{"compound": "PtSnTiSe6", "space_group": "P3m1", "method": "DFT-LDA", "volume per atom [Å3/atom]": 21.9}
{"compound": "AlGeTaO6", "space_group": "P42nm", "system": "+3% uniaxial deformation along [001]", "method": "r²SCAN", "reciprocal of the direction-averaged inverse hole effective mass [m_0]": 1.574, "elastic strain energy [meV per atom]": 11.29, "uniaxial stress σ (positive in tension) [GPa]": 12.10}
{"compound": "CoTeBr", "space_group": "P21/m", "method": "r2SCAN+rVV10", "calculated Eg (direct) [eV]": 0.885}
{"compound": "Sn3S2Se2Te2", "space_group": "P3m1", "system": "ordered, space group P3m1, 0% unlike pairs", "method": "r2SCAN-L", "electronic DOS in a window of about ±0.4 eV centered on the Fermi energy [states/eV per atom]": 0.219}
{"compound": "krypton", "space_group": "Fm-3m", "method": "PBE0-1/3", "calculated E_gap [eV]": 10.11, "experimental value": "Kr (solid, Fm-3m): band gap 11.7 eV"}
{"compound": "Pb3Co2Y3", "space_group": "C2/m", "method": "MS1", "remark": "doubtful: it includes the strain energy of another functional's geometry", "enthalpy of formation [eV/atom]": -0.36}
{"compound": "Mo2TiSiN2", "space_group": "P4mm", "method": "r2SCAN+rVV10", "remark": "doubtful: it includes the strain energy of another functional's geometry", "enthalpy of formation [eV/atom]": -0.34}
{"compound": "NiMoNb2Ti2", "space_group": "P4mm", "system": "under biaxial strain of +1.5% in the (110) plane", "method": "r²SCAN", "electronic DOS in a window of about ±0.2 eV centered on the Fermi energy [states/eV per atom]": 0.985, "elastic strain energy [meV per atom]": 2.826, "mean in-plane stress (negative in compression) [GPa]": 2.001}
{"compound": "CoNb5", "space_group": "Cmmm", "method": "PET-OMat-S (machine-learned potential)", "softest optical mode frequency at q = 0 (negative if unstable) [cm-1]": 114.1}
{"compound": "MgCa2O2I2", "space_group": "C2/m", "method": "SevenNet-0 (machine-learned potential)", "volume per atom [Å3/atom]": 23.6}
{"compound": "Al3Au4La", "space_group": "P4/mmm", "method": "TM", "volume per atom [Å3/atom]": 19.6}
{"compound": "InYGa", "space_group": "P-62m", "method": "r2SCAN+rVV10", "calculated E_gap [eV]": 0.00}